{"compound": "an adlayer of NH3 on Rh(100)", "system": "1.16 nm² cell", "method": "harmonic free energies on rev-vdW-DF2", "remark": "rough, and ignores reactions", "θeq at 200 °C and 10 Pa NH3 [per nm²]": 0.9, "θeq at 300 °C and 10 Pa NH3 [per nm²]": 0.0, "θeq at 400 °C and 10 Pa NH3 [per nm²]": 0.0}
{"compound": "α-Al2O3", "space_group": "R-3c", "system": "Mo on Al's site, net spin 2 μB at charge -1 and 1 μB at charge -2", "method": "HISS", "remark": "this method missed its lab check", "(1−/2−) thermodynamic transition level above the valence band edge [eV]": 8.62, "(1−/2−) thermodynamic transition level below the conduction band edge [eV]": 0.83}
{"compound": "bilayer of a-Al2O3 on top of a-In3GaZn2O8", "system": "Al atom (bonded to 4 O at 1.75 to 1.91 Å and 1 F at 1.87 Å; bonded to the added F; 2.2 Å into the amorphous Al2O3 from the interface) at an O vacancy with added F (charge +1; 1.8 Å into the amorphous Al2O3 from the interface) in a stack", "method": "r2SCAN ΔSCF on HSE06 geometries", "remark": "atoms' shifts narrowly missed their lab check; one small model of the interface; includes a wider rearrangement of the stack; the frozen core made Al's shifts 12% off in test molecules", "change in the same atom's Al 2p binding energy on introducing the defect [eV]": 0.80}
{"compound": "aqueous reaction C2H8O2Si2 (SMILES C[Si]1(C)O[SiH2]O1) + HF → SiF(CH3)2(OSiH2OH)", "system": "pure water as a continuum only, non-dissociated solutes at 1 mol/L", "method": "DLPNO-CCSD(T)/CBS//B3LYP-D4 plus ωB97M-V/SMD solvation", "remark": "checked against only a few measurements; the continuum hydrates HF too weakly", "ΔG_rxn at 25 °C [kJ mol⁻¹]": -119.0}